Calculated properties

Within PET-OMat-S (machine-learned potential), Au2Cu2SnSb [I4mm] is found to have a formation energy of -0.07 eV per atom. HgBe3S4 [Cm] was studied in GGA-PBE, where its formation energy equals -0.70 eV per atom. Zr2S3Se [P3m1] was studied in optB88-vdW (remark: doubtful: it includes the strain energy of another functional's geometry), where its formation energy equals -1.68 eV per atom. ZrVSiN [R3m] was studied in r²SCAN, where its formation energy equals -0.85 eV per atom. HfWO5 [I4mm] was studied in r²SCAN (remark: doubtful: it includes the strain energy of another functional's geometry), where its formation energy equals -2.76 eV per atom. Within rev-vdW-DF2, SnHgSeTe [R3m] is found to have a formation energy of -0.22 eV per atom. Cu2ZnSiSe4 [P-3m1] was studied in MACE-MPA-0 (machine-learned potential) (remark: doubtful: it includes the strain energy of another functional's geometry), where its formation energy equals -0.06 eV per atom. GePbC2 [R3m] was studied in GGA-PBE, where its formation energy equals 0.94 eV per atom. Within revPBE+D3(BJ), cubic antiperovskite Ca3GeO is found to have a formation energy of -1.68 eV per atom. CuAu-ordered InGaSb2 [P-4m2] was studied in GGA-PBEsol, where its formation energy equals -0.10 eV per atom. Within WC, LiPd [P-6m2] is found to have a formation energy of -0.42 eV per atom. Within DFT-LDA, TiPdNi2Ge4 [Pm] is found to have a formation energy of -0.34 eV per atom. InScAl4N6 [P3m1] was studied in MS2 (remark: doubtful: it includes the strain energy of another functional's geometry), where its formation energy equals -1.16 eV per atom. Within r²SCAN, Ga3P2As [Imm2] is found to have a formation energy of -0.50 eV per atom. Within GGA-PBE, Al2NP [R3m] is found to have a formation energy of -0.67 eV per atom. Within PET-MAD-S 1.6 (machine-learned potential), BaAs2 [P6/mmm] is found to have a formation energy of -0.89 eV per atom. Within GGA-PBEsol, CuSbF4 [Cmmm] is found to have a formation energy of -1.66 eV per atom. HgZnTe2 [C2/m] was studied in PET-OMAD-S+D3(BJ) (machine-learned potential), where its formation energy equals -0.08 eV per atom. YAlN2 [Ima2] was studied in GGA-PBE, where its formation energy equals -1.19 eV per atom. Within DFT-LDA, Sb4S3Se3 [Pm] (remark: doubtful: it includes the strain energy of another functional's geometry) is found to have a formation energy of -0.30 eV per atom. Within GGA-PBEsol, In2GaAlN4 [Pm] is found to have a formation energy of -0.46 eV per atom. Within r2SCAN+SOC, W7Re [P-4m2] (remark: doubtful: it includes the strain energy of another functional's geometry) is found to have a formation energy of 0.10 eV per atom. Within r²SCAN, Cs2NiF6 [Fm-3m] (remark: doubtful: it includes the strain energy of another functional's geometry) is found to have a formation energy of -2.48 eV per atom. In4AlSb2As3 [C2] was studied in GGA-PBEsol, where its formation energy equals -0.16 eV per atom.